{"compound": "dissociative electron capture by gaseous PF5 to give PF4⁻ and atomic fluorine", "method": "ωB97M-V//ωB97X-D3(BJ)", "remark": "not checked against measurements", "thermochemical onset at 0 K [eV]": 2.44}
{"compound": "reaction C2F5(g) + e⁻ → CF3CF(g) + F⁻(g)", "system": "parent molecule: pentafluoroethyl radical", "method": "CCSD(T)//ωB97X-D3(BJ)", "remark": "not checked against measurements", "thermochemical onset at 0 K [eV]": 1.35}
{"compound": "gas-phase dissociative electron attachment e⁻ + c-C3F6 → C3F5 (SMILES F[C]1C(F)(F)C1(F)F) + F⁻", "system": "parent molecule: hexafluorocyclopropane", "method": "ωB97M-V//ωB97X-D3(BJ)", "remark": "not checked against measurements", "thermochemical onset at 0 K [eV]": 1.68}
{"compound": "gas-phase dissociative ionization e⁻ + Si2Me6 → SiMe2(SiMe3)⁺ + CH3 + 2 e⁻", "method": "r2SCAN-D4//ωB97X-D3(BJ)", "remark": "not checked against measurements", "thermochemical onset at 0 K [eV]": 9.59}
{"compound": "the gas-phase dissociative ionization e⁻ + CoF2(NH2) → CoF2⁺ + NH2 + 2 e⁻", "method": "r2SCAN-D4//ωB97X-D3(BJ)", "remark": "not checked against measurements", "thermochemical onset at 0 K [eV]": 12.67}
{"compound": "gas-phase dissociative ionization e⁻ + BMe(OMe)2 → BMe(OMe) + OCH3⁺ (rearranged) + 2 e⁻", "method": "CCSD(T)//ωB97X-D3(BJ)", "remark": "not checked against measurements", "thermochemical onset at 0 K [eV]": 12.93}
{"compound": "gas-phase electron-impact dissociative ionization e + PtCl(CO)2 → PtCl(CO)⁺ + CO + 2e", "method": "B2GP-PLYP-D3(BJ)//ωB97X-D3(BJ)", "remark": "not checked against measurements", "thermochemical onset at 0 K [eV]": 10.92}
{"compound": "the gas-phase dissociative ionization e⁻ + FeH(CO)3 → Fe(CO)3⁺ + H + 2 e⁻", "method": "ωB97M-V//ωB97X-D3(BJ)", "remark": "not checked against measurements", "thermochemical onset at 0 K [eV]": 9.28}
{"compound": "dissociative electron capture by gaseous GeHI2 to give GeI2⁻ and atomic hydrogen", "method": "ωB97M-V//ωB97X-D3(BJ)", "remark": "not checked against measurements", "thermochemical onset at 0 K [eV]": -0.43}
{"compound": "gas-phase dissociative ionization e⁻ + GaMe2(CF3) → GaMe2⁺ + CF3 + 2 e⁻", "method": "ωB97M-V//ωB97X-D3(BJ)", "remark": "not checked against measurements", "thermochemical onset at 0 K [eV]": 9.24}
{"compound": "gas-phase dissociative ionization e⁻ + Zr(NMe2)2 → Zr(NMe2) + NMe2⁺ + 2 e⁻", "method": "ωB97M-V//ωB97X-D3(BJ)", "remark": "not checked against measurements; a ground state's spin is unsure; spin-contaminated; the ion is taken intact, though it has a lower isomer", "thermochemical onset at 0 K [eV]": 12.57}
{"compound": "ionizing collision of an electron with a free GeFI2 molecule producing GeFI + I⁺ + 2e", "method": "r2SCAN-D4//ωB97X-D3(BJ)", "remark": "not checked against measurements", "thermochemical onset at 0 K [eV]": 11.44}
{"compound": "reaction CH2ClI(g) + e⁻ → CH2I(g) + Cl⁻(g)", "method": "PBE0-D3(BJ)//ωB97X-D3(BJ)", "remark": "not checked against measurements", "thermochemical onset at 0 K [eV]": -0.19}
{"compound": "Cl⁻ formation from gaseous GeFCl2 by electron-induced ion-pair dissociation, leaving GeFCl⁺", "method": "r2SCAN-D4//ωB97X-D3(BJ)", "remark": "not checked against measurements", "thermochemical onset at 0 K [eV]": 9.03}
{"compound": "gas-phase dissociative ionization e⁻ + GeH3(OiPr) → GeH3 + OiPr⁺ (rearranged) + 2 e⁻", "method": "r2SCAN-D4//ωB97X-D3(BJ)", "remark": "not checked against measurements", "thermochemical onset at 0 K [eV]": 9.18}
{"compound": "gas-phase ion-pair formation e⁻ + EtSH → CH2CH2SH⁺ (rearranged) + H⁻ + e⁻", "system": "parent molecule: ethanethiol", "method": "r2SCAN-D4//ωB97X-D3(BJ)", "remark": "not checked against measurements", "thermochemical onset at 0 K [eV]": 10.16}
{"compound": "the gas-phase ion-pair formation e⁻ + SiHFCl2 → SiFCl2⁺ + H⁻ + e⁻", "method": "r2SCAN-D4//ωB97X-D3(BJ)", "remark": "not checked against measurements", "thermochemical onset at 0 K [eV]": 11.39}
{"compound": "gas-phase dissociative electron attachment e⁻ + Ga(EtCp)Me → Ga(EtCp) + CH3⁻", "method": "r2SCAN-D4//ωB97X-D3(BJ)", "remark": "not checked against measurements", "thermochemical onset at 0 K [eV]": 0.43}
{"compound": "the gas-phase ion-pair formation e⁻ + La(iPrCp)2 → La(iPrCp)⁺ (rearranged) + iPrCp⁻ + e⁻", "method": "r2SCAN-D4//ωB97X-D3(BJ)", "remark": "not checked against measurements", "thermochemical onset at 0 K [eV]": 7.00}
{"compound": "gas-phase dissociative ionization e⁻ + AlCl2(OEt) → AlCl2 + OEt⁺ (rearranged) + 2 e⁻", "method": "r2SCAN-D4//ωB97X-D3(BJ)", "remark": "not checked against measurements", "thermochemical onset at 0 K [eV]": 10.96}
{"compound": "gas-phase electron–SnCl2Br collision process yielding the SnCl2⁺ fragment ion, a neutral Br atom and 2 free electrons", "method": "ωB97M-V//ωB97X-D3(BJ)", "remark": "not checked against measurements", "thermochemical onset at 0 K [eV]": 11.21}
{"compound": "the gas-phase ion-pair formation e⁻ + BH(NHMe)2 → B(NHMe)2⁺ + H⁻ + e⁻", "method": "CCSD(T)//ωB97X-D3(BJ)", "remark": "not checked against measurements", "thermochemical onset at 0 K [eV]": 9.23}
{"compound": "the gas-phase dissociative electron attachment e⁻ + InF(OH) → In(OH)⁻ + F", "method": "r2SCAN-D4//ωB97X-D3(BJ)", "remark": "not checked against measurements", "thermochemical onset at 0 K [eV]": 2.85}
{"compound": "the gas-phase dissociative electron attachment e⁻ + Si(OEt) → Si + OEt⁻", "method": "B2GP-PLYP-D3(BJ)//ωB97X-D3(BJ)", "remark": "not checked against measurements", "thermochemical onset at 0 K [eV]": 2.94}